First-principles data

Crystal & Space group & Case & Method & DOS within ~0.2 eV of E$_F$ [states/eV per atom] & Spin polarization near E$_F$ [%] & Maximum atom-resolved spin moment [Bohr magnetons] \\
\hline
Ru$_2$Co$_3$ & - & (001)-oriented film, ~13 Å thick ({110} of the parent cubic lattice), outermost Ru replaced by Pd & r²SCAN & 0.921 & -58.26 & 2.128 \\
MnGe$_2$(101) surface & I4/mcm & 13.2 Å thin film & PBEsol & 0.621 & 3.10 & 2.243 \\